Computed values

1. AlCaSi (space group I41md): r²SCAN average Bader charge of Ca 1.36 e, average Bader charge of Al 1.15 e, average Bader charge of Si -2.51 e
2. Cd(H2PO4)2·2H2O (space group P21/c): r²SCAN+rVV10 volume 9.4 Å^3/atom
3. Ba2O6ReTl (space group R-3): r²SCAN conduction-band effective mass parallel to the ab plane 1.2 m_0, effective electron mass in the c direction 0.98 m_0
4. Ba6S4Sb (space group Cmcm): r²SCAN+rVV10 average QTAIM atomic volume of Ba 30.7 Å³, average QTAIM atomic volume of Sb 59.4 Å³, average QTAIM atomic volume of S 37.6 Å³
5. C6H2Cl4 (space group P21/c): r²SCAN+rVV10 electron density-of-states effective mass 3.0 m_0, effective DOS Nc (T = 300 K) 1.3e+20 cm⁻³, ΔE to next CB 0.02 eV, effective mass (holes) 4.9 m_0, hole density-of-states effective mass 8.7 m_0, Nv at 300 K 6.4e+20 cm⁻³
6. AgMoO6P (space group P21/c): r²SCAN average Bader charge of Ag 0.82 e, average Bader charge of Mo 2.86 e, average Bader charge of P 3.89 e, average Bader charge of O -1.26 e
7. Cs2Li2P2S6 (space group C2/m): HSE computed energy gap 3.65 eV
8. IrY6Zn5 (space group Cmmm), 193Ir Mössbauer effect: r²SCAN δIS (Ir, rel. to Ir metal) 1.78 mm/s
9. AlRbS4Th (space group P21/m): r²SCAN+rVV10 electron density-of-states effective mass 1.9 m_0, effective DOS Nc (T = 300 K) 6.6e+19 cm⁻³, ΔE to next CB 0.35 eV, effective mass (holes) 0.73 m_0, hole density-of-states effective mass 1.8 m_0, Nv at 300 K 6e+19 cm⁻³
10. Ca6GeZn5 (space group Cmmm): r²SCAN average Bader charge of Ca 1.30 e, average Bader charge of Zn -1.19 e, average Bader charge of Ge -1.87 e
11. CCuY (space group C2/m): r²SCAN formation energy -0.29 eV atom⁻¹
12. Ba2CaO6Si2 (space group R-3m): r²SCAN volume 16.5 Å^3/atom
13. Au3GeLa2 (space group Pmm2): r²SCAN reflectance at 450 nm 42 %, reflectance at 550 nm 46 %, reflectance at 633 nm 50 %, reflectance at 650 nm 52 %
14. IrNi4W (space group F-43m): r²SCAN + spin-orbit coupling spin magnetization 0.31 T
15. Sc6Pd5Cu (space group Immm): r²SCAN free-carrier plasma frequency 5.57 eV, RMS Fermi velocity 5.75 ×10⁵ m/s, figure of merit ρ0λ 9.52 ×10⁻¹⁶ Ω m², minimum plasma energy ħω_p 5.25 eV, ħω_p (max) 5.89 eV, figure of merit ρλ along the optimal transport axis 8.68 ×10⁻¹⁶ Ω m²
16. CrLa6O12 (space group R-3): r²SCAN + spin-orbit coupling spin splitting of the valence band 0.00 meV, coefficient α of the SOC-induced valence-band spin splitting 0.00 eV Å, spin-orbit-induced spin splitting in the conduction band 0.00 meV, spin-splitting coefficient α for conduction electrons 0.00 eV Å
17. Bi2Ca5Sn2 (space group Cmce): r²SCAN+rVV10 average QTAIM atomic volume of Ca 16.0 Å³, average QTAIM atomic volume of Sn 46.9 Å³, average QTAIM atomic volume of Bi 54.7 Å³
18. Fe4LaSi (space group Cmmm): r²SCAN net spin moment 0.00 μ_B/atom
19. calcium chloride hydroxide (space group P3m1): r²SCAN+rVV10 formation energy -2.38 eV atom⁻¹
20. Ga3Ir4Sr2Zn (space group P-4m2): r²SCAN computed energy gap 0.00 eV
21. BaTa5O8 (space group P4/m): r²SCAN computed energy gap including spin-orbit interaction 0.00 eV
22. ScVSbO6 (space group C2/c): r²SCAN+U volume 11.3 Å^3/atom
23. FeO4Ru (space group P21/c): r²SCAN+U electron effective mass m* 1.90 m_0
24. SrCaAg2I6 (space group R-3): r²SCAN+rVV10 average Bader charge of Ag 0.37 e, average Bader charge of Sr 1.55 e, average Bader charge of Ca 1.53 e, average Bader charge of I -0.64 e